{"formula": "MgZrNb2O8", "sg": "C2, No. 5", "case": "neutral Mg_Nb (site 1 of 2), 24-atom simulation cell", "xc": "r2SCAN", "mean outward shift of the defect site's first shell of neighbours [Å]": 0.053, "largest shift of a host atom [Å]": 0.318}